{"formula": "amorphous InGaZnO4 of low density (5.53 g/cm³)", "case": "Zn atom (bonded to 4 O; to 5 O without the defect; 2.86 Å from the defect) at interstitial H (charge -1; as H on metal; nearest metals Zn at 1.7 Å, In at 1.9 Å, Zn at 2.9 Å, In at 2.9 Å and In at 3.4 Å)", "xc": "r2SCAN meta-GGA", "remark": "such values missed their lab check; a learned potential made the glass; usually not the lowest form at this charge", "nuclear quadrupole coupling constant C_Q of ⁶⁷Zn [MHz]": -16.6, "asymmetry parameter η of the electric field gradient tensor": 0.61}